Calculated properties

When Au-site Pt in Pd3Au2In3 [P6_3/mcm, no. 193] (on 1 of 8 sublattice sites) is calculated with PET-OMAD-S (machine-learned potential), the substitutional energy is -0.1 eV.
We ran r2SCAN on In-site Si in Hf3InN [Cmcm, no. 63] (on 1 of 6 sublattice sites) and found that its substitutional energy is -0.9 eV.
We ran r2SCAN on Mg-site Pb in Mg2Pd5Al [Pbam, no. 55] (on 1 of 8 sublattice sites) and found that its substitutional energy is 1.5 eV.
When Ge-site Si in MnGaGe [P4/nmm, no. 129] (on 1 of 8 sublattice sites) is calculated with PBEsol, the substitutional energy is -0.3 eV.
When Hg substituting for In in InGa2AlP4 [Pm] (1 in 4) is calculated with PET-MAD-S 1.6 (machine-learned potential), the substitutional energy is 1.3 eV.
We ran rev-vdW-DF2 on Rh-site As in A15 Nb3Rh (on 1 of 8 sublattice sites) (remark: doubtful: it includes the strain energy of another functional's geometry) and found that its substitutional energy is -0.3 eV.
When Te-site Bi (site 3 of 3) in Hg5SSeTe3 [Cm, no. 8] (on 1 of 9 sublattice sites) is calculated with rMS-RPBEl (remark: doubtful: it includes the strain energy of another functional's geometry), the substitutional energy is 1.1 eV.
We ran WC on Al-site Ga in Y3ZnAl2 [P4/mmm, no. 123] (on 1 of 8 sublattice sites) (remark: doubtful: it includes the strain energy of another functional's geometry) and found that its substitutional energy is -0.3 eV.
When S-site P (next to 2 Cr, 1 Ga and 1 Ti) in Ti2Cr2GaS8 [Imm2, no. 44] (on 1 of 16 sublattice sites) is calculated with MS0 (remark: doubtful: it includes the strain energy of another functional's geometry), the substitutional energy is 1.5 eV.
We ran PBEsol on Pt-site Au (next to 1 Al, 7 Pt and 4 Zn) in Pt5Zn2Al [Pbam, no. 55] (on 1 of 20 sublattice sites) and found that its substitutional energy is 0.3 eV.
When C-site S in CaMo2Ge2C [P4/mmm, no. 123] (on 1 of 4 sublattice sites) is calculated with r2SCAN, the substitutional energy is -0.8 eV.
We ran MS0 on Mg-site In in Mg2Ga [P6_3/mmc, no. 194] (on 1 of 36 sublattice sites) (remark: doubtful: it includes the strain energy of another functional's geometry) and found that its substitutional energy is -0.2 eV.
When Pt-site Ga in FeSi-type PtAl (on 1 of 16 sublattice sites) is calculated with r²SCAN+SOC (remark: doubtful: it includes the strain energy of another functional's geometry), the substitutional energy is 2.5 eV.
We ran PET-OMat-S (machine-learned potential) on Pd-site Cu (site 2 of 2) in Pd2P2O7 [C2/c, no. 15] (on 1 of 8 sublattice sites) and found that its substitutional energy is -0.8 eV.
We ran r2SCAN on S-site O in RaS2 [C2/c, no. 15] (on 1 of 16 sublattice sites) and found that its substitutional energy is -0.4 eV.
When Ni-site Sn in hexagonal Ni3N (on 1 of 18 sublattice sites) is calculated with LDA (remark: doubtful: it includes the strain energy of another functional's geometry), the substitutional energy is 2.0 eV.
We ran vdW-DF-cx on In-site Ag (8-fold site) in Sr3Mg2In9 [C2/m, no. 12] (on 1 of 18 sublattice sites) (remark: doubtful: it includes the strain energy of another functional's geometry) and found that its substitutional energy is -0.1 eV.
When O-site N (1-fold site) in BaSrS2O8 [P-3m1, no. 164] (on 1 of 24 sublattice sites) is calculated with SevenNet-l3i5 (machine-learned potential), the substitutional energy is 4.5 eV.
We ran r²SCAN+D3(BJ)+SOC on Ag-site Ta in phi-AgIn2 (on 1 of 8 sublattice sites) and found that its substitutional energy is 1.4 eV.
When S-site Br (next to 3 Cd and 3 Pb) in Pb2CdS3 [P-3m1, no. 164] (on 1 of 27 sublattice sites) is calculated with PBEsol, the substitutional energy is 0.1 eV.
We ran HSE06+D3(BJ) on S-site Sb (site 3 of 4) in Pt4S4Se3Te [Pm, no. 6] (on 1 of 8 sublattice sites) and found that its substitutional energy is 0.3 eV.
When Y-site Gd (6-fold site) in Y3InN2 [P6_3/mmc, no. 194] (on 1 of 18 sublattice sites) is calculated with HSE06, the substitutional energy is 0.4 eV.
When Al-site Si (12-fold site) in Al3C [R-3m, no. 166] (on 1 of 21 sublattice sites) is calculated with PBEsol, the substitutional energy is 0.1 eV.
We ran HSE06 on Ti-site Mn (14-fold site) in Ti3SiC [Cmcm, no. 63] (on 1 of 18 sublattice sites) (remark: doubtful) and found that its substitutional energy is 1.6 eV.
We ran MS-PBEl on Br-site S in ScIBr [P2_1/m, no. 11] (on 1 of 8 sublattice sites) (remark: doubtful: it includes the strain energy of another functional's geometry) and found that its substitutional energy is -1.2 eV.
We ran r²SCAN+rVV10+SOC on Se-site N in Zr5Sb3Se [P6_3/mcm, no. 193] (on 1 of 4 sublattice sites) (remark: doubtful: it includes the strain energy of another functional's geometry) and found that its substitutional energy is -1.0 eV.
When N-site F in Zr4RuN2 [Cmcm, no. 63] (on 1 of 8 sublattice sites) is calculated with PBEsol (remark: doubtful: it relaxed to a cell whose proportions differ from the given one's by over 8%), the substitutional energy is -0.1 eV.
When Mg-site Li in MgGd3O [R-3m, no. 166] (on 1 of 6 sublattice sites) is calculated with r2SCAN (remark: doubtful), the substitutional energy is 0.7 eV.
When Ba-site Ca (site 2 of 3) in Ba5Hf4S13 [I4/mmm, no. 139] (on 1 of 10 sublattice sites) is calculated with PET-OMat-S (machine-learned potential), the substitutional energy is 1.3 eV.
We ran PBEsol on Y-site Hf (5-fold site) in Y4C5 [Pbam, no. 55] (on 1 of 16 sublattice sites) and found that its substitutional energy is -0.6 eV.
We ran HSE06 on Al-site Zn in Ti3Al [I4/mmm, no. 139] (on 1 of 9 sublattice sites) and found that its substitutional energy is 0.7 eV.
When Nb-site Ta in 1T-NbS2 [P-3m1, no. 164] (on 1 of 9 sublattice sites) is calculated with HSE06+D3(BJ) (remark: doubtful: it includes the strain energy of another functional's geometry), the substitutional energy is -0.3 eV.